Within PBEsol on HSE06 geometries, a F–F defect pair (Fᵢ–F_O) in monoclinic O₂Zr (charge +1, spin 1/2, on the O site with 3 Zr at a mean 2.09 Å, about C1 symmetry, nucleus: Zr with 7 O at 2.05 to 2.27 Å, 3.53 Å from the atom with the most spin) (remark: the isotropic part is numerically unsure by about 3 MHz; the isotropic part lacks core polarization) is found to have a ⁹¹Zr Fermi contact term A_iso of 2.15 MHz.